Task: estimate the MEAM (force field) result for tetragonal PtCo (P4/nmm).
Answer: lowest optical phonon frequency at Γ (imaginary shown as negative) 93.16 cm^-1